Computed values

Crystal & Space group & System & Functional & Remark & Result \\
\hline
monoclinic BaScF$_5$ & C2/c, no. 15 & mobile holes (h⁺) & HSE06 + spin-orbit coupling & The holes are so heavy that they may hop rather than move in bands, which the calculation assumes & Seebeck coefficient at 300 K (doping 1e+18 per cm³) 802 μV/K; Seebeck coefficient at 300 K (doping 1e+19 per cm³) 604 μV/K; Seebeck coefficient at 300 K (doping 1e+20 per cm³) 405 μV/K; Seebeck coefficient at 300 K (doping 1e+21 per cm³) 208 μV/K \\
rhombohedral LaZr$_3$F$_{15}$ & R3m, no. 160 & conduction electrons & HSE06 + spin-orbit coupling & The electrons are so heavy that they may hop rather than move in bands, which the calculation assumes & Seebeck coefficient at 300 K (doping 1e+18 per cm³) -787 μV/K; Seebeck coefficient at 300 K (doping 1e+19 per cm³) -589 μV/K; Seebeck coefficient at 300 K (doping 1e+20 per cm³) -390 μV/K; Seebeck coefficient at 300 K (doping 1e+21 per cm³) -190 μV/K \\
rhombohedral dysprosium oxyfluoride & - & conduction electrons & HSE & - & Seebeck coefficient at 300 K (doping 1e+18 per cm³) -658 μV/K; Seebeck coefficient at 300 K (doping 1e+19 per cm³) -460 μV/K; Seebeck coefficient at 300 K (doping 1e+20 per cm³) -262 μV/K; Seebeck coefficient at 300 K (doping 1e+21 per cm³) -76 μV/K \\
trigonal La$_6$Al$_2$SiS$_{14}$ & P3, no. 143 & mobile holes (h⁺) & HSE06 + spin-orbit coupling & - & Seebeck coefficient at 300 K (doping 1e+18 per cm³) 496 μV/K; Seebeck coefficient at 300 K (doping 1e+19 per cm³) 302 μV/K; Seebeck coefficient at 300 K (doping 1e+20 per cm³) 137 μV/K; Seebeck coefficient at 300 K (doping 1e+21 per cm³) 33 μV/K \\
Al5O6(BO3) & Cmc21 & electrons & HSE06 + spin-orbit coupling & - & Seebeck coefficient at 300 K (doping 1e+18 per cm³) -401 μV/K; Seebeck coefficient at 300 K (doping 1e+19 per cm³) -211 μV/K; Seebeck coefficient at 300 K (doping 1e+20 per cm³) -68 μV/K \\
orthorhombic lanthanum dititanate & Cmc2$_1$, no. 36 & mobile holes (h⁺) & r2SCAN + spin-orbit coupling & - & Seebeck coefficient at 300 K (doping 1e+18 per cm³) 715 μV/K; Seebeck coefficient at 300 K (doping 1e+19 per cm³) 517 μV/K; Seebeck coefficient at 300 K (doping 1e+20 per cm³) 318 μV/K; Seebeck coefficient at 300 K (doping 1e+21 per cm³) 122 μV/K \\
tetragonal bismuth niobate (BiNbO$_4$) & I4$_1$/a, no. 88 & conduction electrons & r2SCAN + spin-orbit coupling & - & Seebeck coefficient at 300 K (doping 1e+18 per cm³) -743 μV/K; Seebeck coefficient at 300 K (doping 1e+19 per cm³) -545 μV/K; Seebeck coefficient at 300 K (doping 1e+20 per cm³) -347 μV/K; Seebeck coefficient at 300 K (doping 1e+21 per cm³) -152 μV/K \\
BaS2 & C2/c & holes & HSE06 + spin-orbit coupling & - & Seebeck coefficient at 300 K (doping 1e+18 per cm³) 670 μV/K; Seebeck coefficient at 300 K (doping 1e+19 per cm³) 472 μV/K; Seebeck coefficient at 300 K (doping 1e+20 per cm³) 277 μV/K; Seebeck coefficient at 300 K (doping 1e+21 per cm³) 107 μV/K \\
Ga3AlN4 & P-43m & electrons & r2SCAN + spin-orbit coupling & - & Seebeck coefficient at 300 K (doping 1e+18 per cm³) -302 μV/K; Seebeck coefficient at 300 K (doping 1e+19 per cm³) -128 μV/K; Seebeck coefficient at 300 K (doping 1e+20 per cm³) -34 μV/K \\
trigonal ordered Mg$_{0.5}$Zn$_{0.5}$Se & P3m1, no. 156 & conduction electrons & r2SCAN + spin-orbit coupling & - & Seebeck coefficient at 300 K (doping 1e+18 per cm³) -247 μV/K; Seebeck coefficient at 300 K (doping 1e+19 per cm³) -89 μV/K; Seebeck coefficient at 300 K (doping 1e+20 per cm³) -27 μV/K \\
3R-tantalum carbosulfide & - & mobile holes (h⁺) & r2SCAN + spin-orbit coupling & The undoped crystal's own electrons and holes change the coefficient by 10 μV/K or more up to 10²¹ per cm³ at 300 K, up to 10²¹ at 600 K and up to 10²¹ at 900 K, and the second set's often at heavier doping and lower temperature too. Those values, of which some even have their sign reversed, hang on the overlap, and on giving electrons and holes the same relaxation time. r2SCAN can close a real gap & Seebeck coefficient at 300 K (doping 1e+18 per cm³) -11 μV/K; Seebeck coefficient at 300 K (doping 1e+19 per cm³) -12 μV/K; Seebeck coefficient at 300 K (doping 1e+20 per cm³) -12 μV/K; Seebeck coefficient at 300 K (doping 1e+21 per cm³) -12 μV/K \\
tetragonal platinum(II) sulfate (PtSO$_4$) & P4$_2$/m, no. 84 & mobile holes (h⁺) & r2SCAN + spin-orbit coupling & - & Seebeck coefficient at 300 K (doping 1e+18 per cm³) 716 μV/K; Seebeck coefficient at 300 K (doping 1e+19 per cm³) 518 μV/K; Seebeck coefficient at 300 K (doping 1e+20 per cm³) 325 μV/K; Seebeck coefficient at 300 K (doping 1e+21 per cm³) 155 μV/K \\
hexagonal GST-147 & - & conduction electrons & HSE06 + spin-orbit coupling & - & Seebeck coefficient at 300 K (doping 1e+18 per cm³) -221 μV/K; Seebeck coefficient at 300 K (doping 1e+19 per cm³) -106 μV/K; Seebeck coefficient at 300 K (doping 1e+20 per cm³) -53 μV/K \\
Mg2HfO4 & C2/m & holes & r2SCAN + spin-orbit coupling & - & Seebeck coefficient at 300 K (doping 1e+18 per cm³) 556 μV/K; Seebeck coefficient at 300 K (doping 1e+19 per cm³) 360 μV/K; Seebeck coefficient at 300 K (doping 1e+20 per cm³) 177 μV/K; Seebeck coefficient at 300 K (doping 1e+21 per cm³) 74 μV/K \\
hexagonal rubidium hexafluorotitanate (Rb$_2$TiF$_6$) & P6$_3$mc, no. 186 & conduction electrons & HSE06 + spin-orbit coupling & The electrons are so heavy that they may hop rather than move in bands, which the calculation assumes & Seebeck coefficient at 300 K (doping 1e+18 per cm³) -899 μV/K; Seebeck coefficient at 300 K (doping 1e+19 per cm³) -701 μV/K; Seebeck coefficient at 300 K (doping 1e+20 per cm³) -502 μV/K; Seebeck coefficient at 300 K (doping 1e+21 per cm³) -302 μV/K \\
cubic ZnHfF$_6$ & Fm$\bar{3}$m, no. 225 & conduction electrons & HSE06 + spin-orbit coupling & - & Seebeck coefficient at 300 K (doping 1e+18 per cm³) -424 μV/K; Seebeck coefficient at 300 K (doping 1e+19 per cm³) -232 μV/K; Seebeck coefficient at 300 K (doping 1e+20 per cm³) -77 μV/K \\
AuSn2As3 & Cc & holes & r2SCAN + spin-orbit coupling & The undoped crystal's own electrons and holes change the coefficient by 10 μV/K or more up to 10²⁰ per cm³ at 300 K, up to 10²⁰ at 600 K and up to 10²¹ at 900 K, and the second set's often at heavier doping and lower temperature too. Those values, of which some even have their sign reversed, hang on the overlap, and on giving electrons and holes the same relaxation time. r2SCAN can close a real gap. HSE06 gives these bands no gap & Seebeck coefficient at 300 K (doping 1e+18 per cm³) -10 μV/K; Seebeck coefficient at 300 K (doping 1e+19 per cm³) -10 μV/K; Seebeck coefficient at 300 K (doping 1e+20 per cm³) -4 μV/K; Seebeck coefficient at 300 K (doping 1e+21 per cm³) 29 μV/K \\
tetragonal thulium phosphate (TmPO$_4$) & I4$_1$/amd, no. 141 & mobile holes (h⁺) & r2SCAN + spin-orbit coupling & - & Seebeck coefficient at 300 K (doping 1e+18 per cm³) 666 μV/K; Seebeck coefficient at 300 K (doping 1e+19 per cm³) 469 μV/K; Seebeck coefficient at 300 K (doping 1e+20 per cm³) 275 μV/K; Seebeck coefficient at 300 K (doping 1e+21 per cm³) 124 μV/K \\
trigonal Ca$_3$Mg$_2$Cu$_2$As$_4$ & P$\bar{3}$m1, no. 164 & mobile holes (h⁺) & HSE06 + spin-orbit coupling & - & Seebeck coefficient at 300 K (doping 1e+18 per cm³) 373 μV/K; Seebeck coefficient at 300 K (doping 1e+19 per cm³) 188 μV/K; Seebeck coefficient at 300 K (doping 1e+20 per cm³) 73 μV/K \\
Ca3MoO6 & C2/m & holes & r2SCAN + spin-orbit coupling & The holes are so heavy that they may hop rather than move in bands, which the calculation assumes & Seebeck coefficient at 300 K (doping 1e+18 per cm³) 815 μV/K; Seebeck coefficient at 300 K (doping 1e+19 per cm³) 617 μV/K; Seebeck coefficient at 300 K (doping 1e+20 per cm³) 418 μV/K; Seebeck coefficient at 300 K (doping 1e+21 per cm³) 221 μV/K \\
tetragonal Cu$_2$MgGeSe$_4$ & I$\bar{4}$2m, no. 121 & conduction electrons & r2SCAN + spin-orbit coupling & The undoped crystal's own electrons and holes change the coefficient by 10 μV/K or more up to 10¹⁸ per cm³ at 600 K and up to 10¹⁹ at 900 K, and the second set's often at heavier doping and lower temperature too. Those values hang on the gap, and on giving electrons and holes the same relaxation time. r2SCAN usually makes a gap too narrow. HSE06 gives these bands a gap of 1.15 eV & Seebeck coefficient at 300 K (doping 1e+18 per cm³) -211 μV/K; Seebeck coefficient at 300 K (doping 1e+19 per cm³) -76 μV/K; Seebeck coefficient at 300 K (doping 1e+20 per cm³) -58 μV/K \\
BaSn3O4 & P-62c & electrons & r2SCAN + spin-orbit coupling & - & Seebeck coefficient at 300 K (doping 1e+18 per cm³) -434 μV/K; Seebeck coefficient at 300 K (doping 1e+19 per cm³) -245 μV/K; Seebeck coefficient at 300 K (doping 1e+20 per cm³) -115 μV/K; Seebeck coefficient at 300 K (doping 1e+21 per cm³) -67 μV/K \\
orthorhombic Ag$_2$SiSe$_3$ & Cmc2$_1$, no. 36 & conduction electrons & HSE06 + spin-orbit coupling & - & Seebeck coefficient at 300 K (doping 1e+18 per cm³) -270 μV/K; Seebeck coefficient at 300 K (doping 1e+19 per cm³) -105 μV/K; Seebeck coefficient at 300 K (doping 1e+20 per cm³) -28 μV/K \\
tetragonal Zn$_4$O$_3$S & I$\bar{4}$2m, no. 121 & mobile holes (h⁺) & r2SCAN + spin-orbit coupling & - & Seebeck coefficient at 300 K (doping 1e+18 per cm³) 674 μV/K; Seebeck coefficient at 300 K (doping 1e+19 per cm³) 476 μV/K; Seebeck coefficient at 300 K (doping 1e+20 per cm³) 281 μV/K; Seebeck coefficient at 300 K (doping 1e+21 per cm³) 112 μV/K \\
cubic Mg$_6$HfO$_8$ & Fm$\bar{3}$m, no. 225 & mobile holes (h⁺) & HSE06 + spin-orbit coupling & - & Seebeck coefficient at 300 K (doping 1e+18 per cm³) 784 μV/K; Seebeck coefficient at 300 K (doping 1e+19 per cm³) 586 μV/K; Seebeck coefficient at 300 K (doping 1e+20 per cm³) 387 μV/K; Seebeck coefficient at 300 K (doping 1e+21 per cm³) 186 μV/K \\
RbMgBO3 & P213 & holes & HSE06 + spin-orbit coupling & The holes are so heavy that they may hop rather than move in bands, which the calculation assumes & Seebeck coefficient at 300 K (doping 1e+18 per cm³) 791 μV/K; Seebeck coefficient at 300 K (doping 1e+19 per cm³) 593 μV/K; Seebeck coefficient at 300 K (doping 1e+20 per cm³) 394 μV/K; Seebeck coefficient at 300 K (doping 1e+21 per cm³) 191 μV/K \\
rhombohedral Ba$_6$SnNb$_4$O$_{18}$ & R$\bar{3}$m, no. 166 & mobile holes (h⁺) & HSE06 + spin-orbit coupling & - & Seebeck coefficient at 300 K (doping 1e+18 per cm³) 728 μV/K; Seebeck coefficient at 300 K (doping 1e+19 per cm³) 530 μV/K; Seebeck coefficient at 300 K (doping 1e+20 per cm³) 335 μV/K; Seebeck coefficient at 300 K (doping 1e+21 per cm³) 152 μV/K \\
Ba3MgGe2 & Ibam & electrons & r2SCAN + spin-orbit coupling & The undoped crystal's own electrons and holes change the coefficient by 10 μV/K or more up to 10¹⁹ per cm³ at 600 K and up to 10²⁰ at 900 K, and the second set's often at heavier doping and lower temperature too. Those values hang on the gap, and on giving electrons and holes the same relaxation time. r2SCAN usually makes a gap too narrow. HSE06 gives these bands a gap of 0.46 eV & Seebeck coefficient at 300 K (doping 1e+18 per cm³) -363 μV/K; Seebeck coefficient at 300 K (doping 1e+19 per cm³) -181 μV/K; Seebeck coefficient at 300 K (doping 1e+20 per cm³) -63 μV/K; Seebeck coefficient at 300 K (doping 1e+21 per cm³) -56 μV/K \\
hexagonal Ba$_3$Co(CN)$_3$ & P6$_3$/m, no. 176 & conduction electrons & r2SCAN + spin-orbit coupling & The undoped crystal's own electrons and holes change the coefficient by 10 μV/K or more up to 10¹⁸ per cm³ at 600 K and up to 10¹⁹ at 900 K, and the second set's often at heavier doping and lower temperature too. Those values hang on the gap, and on giving electrons and holes the same relaxation time. r2SCAN usually makes a gap too narrow. HSE06 gives these bands a gap of 1.18 eV & Seebeck coefficient at 300 K (doping 1e+18 per cm³) -492 μV/K; Seebeck coefficient at 300 K (doping 1e+19 per cm³) -297 μV/K; Seebeck coefficient at 300 K (doping 1e+20 per cm³) -123 μV/K; Seebeck coefficient at 300 K (doping 1e+21 per cm³) -29 μV/K \\
rhombohedral silver indium selenide (AgInSe$_2$) & R$\bar{3}$m, no. 166 & conduction electrons & r2SCAN + spin-orbit coupling & The undoped crystal's own electrons and holes change the coefficient by 10 μV/K or more up to 10²⁰ per cm³ at 300 K, up to 10²⁰ at 600 K and up to 10²⁰ at 900 K, and the second set's often at heavier doping and lower temperature too. Those values, of which some even have their sign reversed, hang on the overlap, and on giving electrons and holes the same relaxation time. r2SCAN can close a real gap. HSE06 gives these bands a gap of 0.15 eV & Seebeck coefficient at 300 K (doping 1e+18 per cm³) 33 μV/K; Seebeck coefficient at 300 K (doping 1e+19 per cm³) 31 μV/K; Seebeck coefficient at 300 K (doping 1e+20 per cm³) 8 μV/K; Seebeck coefficient at 300 K (doping 1e+21 per cm³) -20 μV/K \\
InAl3(BO3)4 & R32 & electrons & r2SCAN + spin-orbit coupling & - & Seebeck coefficient at 300 K (doping 1e+18 per cm³) -422 μV/K; Seebeck coefficient at 300 K (doping 1e+19 per cm³) -230 μV/K; Seebeck coefficient at 300 K (doping 1e+20 per cm³) -79 μV/K \\
double perovskite Ca$_2$LuNbO$_6$ & - & conduction electrons & HSE06 + spin-orbit coupling & - & Seebeck coefficient at 300 K (doping 1e+18 per cm³) -516 μV/K; Seebeck coefficient at 300 K (doping 1e+19 per cm³) -322 μV/K; Seebeck coefficient at 300 K (doping 1e+20 per cm³) -168 μV/K; Seebeck coefficient at 300 K (doping 1e+21 per cm³) -104 μV/K \\